Crystal; Space group; Case; Functional; Remark; Result
tetragonal STO (SrTiO3); P4mm, #99; substitutional La impurity at the Sr site (La_Sr), in the growth that favours it most; r2SCAN with HSE06 band edges; By its imaginary polar vibration the perfect crystal would distort at 0 K, and these numbers are for the undistorted form; formation energy for EF in the middle of the band gap -1.47 eV
tetragonal Sc4Pd3Zn (001) surface; P4/mmm, #123; Sc-terminated, with Pd, Sc, Pd, Sc and Zn beneath and, on the other side, Pd-terminated, with Sc and Zn beneath; r²SCAN; -; "γ_avg 1.66 J/m^2; average tensile surface stress (τ11 + τ22)/2 0.4 N/m"
triclinic CaSn2F6; P-1, #2; missing F atom (V_F), site 2i at 0.14 0.92 0.4; DD-RSH-CAM; -; "ε(0/+1) − Ev 3.84 eV; Ec − ε(0/+1) 1.82 eV; ε(−1/0) − Ev 4.41 eV; Ec − ε(−1/0) 1.26 eV"
monoclinic ordered Hf0.5Zr0.5O2; Pc, #7; complex formed by a substitutional Ga impurity at the Hf site and a substitutional La impurity at the Hf site (Ga_Hf–La_Hf), an ordered alloy; HSE06; "the host may rearrange around Ga_Hf–La_Hf(+1); a lower state of Ga_Hf–La_Hf(+1) may be missing"; M_tot (q = +1) 1 μ_B
cubic Gd4MgRh (110) surface; F-43m, #216; Mg-terminated, with Rh, 5 Gd and Gd6Mg2Rh2 beneath; r²SCAN; -; tensile surface stress τ averaged over in-plane directions 0.6 N/m
orthorhombic TiCoAs; Pnma, #62; dilute Mn solute; r²SCAN; it replaces Ti; "solution enthalpy at the solid solubility limit 0.41 eV; ΔV 1.2 Å³ per solute atom; magnetic moment of the solute atom 3.7 μ_B"
orthorhombic Cd2BeO3; Cmc21, #36; substitutional Pr impurity at the Cd site (Pr_Cd); HSE06; "further charges may be stable; 4f levels left out"; "ε(0/+1) − Ev 2.12 eV; Ec − ε(0/+1) 0.03 eV"
spinel magnesium indium sulfide (100) surface; -; terminated by half a layer of Mg, with In2S4 beneath, from the bulk band edges; r²SCAN; -; E_vac − E_VBM 6.61 eV